Crystal  Space group  Case  Functional  Remark  Result
Ta3Sn  Pm-3n  (100) surface, ending in half a plane of Ta over Ta2Sn  r2SCAN  -  tensile surface stress τ averaged over in-plane directions 2.8 N/m
monoclinic zirconia  P2₁/c  potassium at an interstitial site  HSE06  further charges may be stable  (+/0) level relative to the valence band maximum 4.80 eV; (+/0) level's depth below the conduction band minimum 0.46 eV
Chevrel-phase YMo₆S₈  R-3  (11-20)-oriented surface, outermost layer half a layer of S, subsurface half a layer of S and Mo  r2SCAN  -  surface energy per unit area 0.6 J m-2
double perovskite Ba₂TmNbO₆  -  (100)-oriented surface, outermost layer TmNbO₄, subsurface O, from the bulk band edges  r2SCAN  4f levels left out  EA 2.2 eV
orpiment (arsenic trisulfide)  -  arsenic on the sulfur site, Wyckoff position 4e (0.06, 0.71, 0.12), at the chemical potential limit most favorable to the defect  r2SCAN+rVV10 with HSE06 band edges  further charges may be stable  formation energy at the VBM for charge state +3 -0.08 eV; formation energy at the VBM for charge state +2 0.39 eV; formation energy at the VBM for charge state +1 0.71 eV; formation energy at the VBM for charge state 0 1.19 eV; formation energy at the VBM for charge state -1 2.57 eV
Nd1 S2 Tl1  R-3m  vacancy on the sulfur sublattice  HSE06  4f levels left out  (2+/+) level relative to the valence band maximum 1.14 eV; (2+/+) level's depth below the conduction band minimum 1.02 eV; (+/0) level relative to the valence band maximum 1.38 eV; (+/0) level's depth below the conduction band minimum 0.78 eV
Cd1 Hg2 Mg1 Te4  I-42m  lithium substituting for cadmium  r2SCAN+rVV10 with HSE06 band edges  -  (0/-) level relative to the valence band maximum 0.03 eV; (0/-) level's depth below the conduction band minimum 1.08 eV
monoclinic hafnium oxide  -  magnesium substituting for hafnium neighboring silicon substituting for hafnium  HSE06  the host may rearrange around Mg_Hf–Si_Hf(0)  metastable (0/-) level relative to the valence band maximum 1.93 eV; metastable (0/-) level's depth below the conduction band minimum 3.76 eV
Ca2 Mn1 O6 W1  P2₁/c  (10-1)-oriented surface, outermost layer O, subsurface O, O and Ca, from the bulk band edges  r2SCAN+U  -  VBM depth below vacuum 5.5 eV
NaZnPO₄ (sodium zinc phosphate)  P2₁/c  chlorine substituting for oxygen, Wyckoff position 4e (0.31, 0.64, 0.09), at the chemical potential limit most favorable to the defect  r2SCAN with HSE06 band edges  -  E_form (E_F at midgap) 1.40 eV
Cu1 Lu1 O2  P6₃/mmc  (10-11)-oriented surface, outermost layer half a layer of Lu, subsurface O  r2SCAN  -  empty surface state depth below E_C 1.14 eV; tensile surface stress τ averaged over in-plane directions 0.0 N/m
CuCo(PO4)2  P21/m  (001) surface, ending in O over P  r2SCAN  The electron affinity lies outside the usual range, so it may be wrong  tensile surface stress τ averaged over in-plane directions 0.5 N/m